DFT results

bond-breaking step HCOOH* → HCOO* + hydrogen adatom on iridium (111) with a preadsorbed CO density of 7.8 nm⁻², A = 1.03 nm²
functional: harmonic transition-state theory on RPBE//rev-vdW-DF2
remark: the layer rearranges into a higher form than its reference, and a lower one may exist; the reactant is unbound in this method, so this means little
log₁₀ of the forward rate constant kf (s⁻¹) at 200 °C: 9.0
log₁₀ of the forward rate constant kf (s⁻¹) at 300 °C: 9.7
log₁₀ of the forward rate constant kf (s⁻¹) at 400 °C: 10.2

H abstraction from CH3CH2I* forming CH3CHI* and H* on Ru(0001) functionalized with 2.5 acac per nm², 1.59 nm² cell, acac: acetylacetonate
functional: harmonic transition-state theory on r²SCAN+rVV10//rev-vdW-DF2
remark: the same calculation in rev-vdW-DF2 missed its lab check on clean surfaces' barriers; the barrier may be too high, as the path starts above the reactants' lowest state
log₁₀ of the forward rate constant kf (s⁻¹) at 200 °C: -7.7
log₁₀ of the forward rate constant kf (s⁻¹) at 300 °C: -4.2
log₁₀ of the forward rate constant kf (s⁻¹) at 400 °C: -1.8
log10 of the reverse rate coefficient in s⁻¹ per surface site at 300 °C, for unit coverages of the reacting species: 3.9
base-10 logarithm of the reaction probability per incident gas molecule at 300 °C, if not blocked by the layer: -6.2

HCN(ads) → CN(ads) + H(ads) on the Rh(100) surface
functional: harmonic transition-state theory on RPBE//rev-vdW-DF2
log₁₀ of the forward rate constant kf (s⁻¹) at 200 °C: 7.4
log₁₀ of the forward rate constant kf (s⁻¹) at 300 °C: 8.5
log₁₀ of the forward rate constant kf (s⁻¹) at 400 °C: 9.2
log10 of the reverse rate coefficient in s⁻¹ per surface site at 300 °C, for unit coverages of the reacting species: 6.4
log10 of the reactive uptake coefficient per gas-surface collision at T = 300 °C: 0.0